| compound | system | functional | remark | relative energy (on-surface hydrogen taken as zero) [eV] |
|---|---|---|---|---|
| H in a subsurface interstice of ferromagnetic Ni(111) | H adlayer at 10.5 at./nm² (5 at./cell), most weakly held atom buried at its energetically preferred site 2.15–4.3 Å down, rest of the layer still on the surface | r²SCAN+rVV10 on rescaled rev-vdW-DF2 geometries | the same calculation in rev-vdW-DF2 missed its lab check on pure metals | 0.70 |
| atomic hydrogen occupying a subsurface interstice of silicon/titanium-terminated TiSi(210) | axes b < c < a, the most weakly bound atom of an adsorbed layer of 10.3 H atoms/nm² (10 per cell), with the others left on the surface, most stable site up to 2.15 Å deep | rev-vdW-DF2 | this method missed its lab check on pure metals | -0.02 |